Within r²SCAN+rVV10, AgBr(110) [Fm-3m] deposited on KCuO2(010) [Cmcm] is found to have a work of separation of 0.199 J/m², a shortest distance across of 3.28 Å and an interface dipole of 1.45 eV.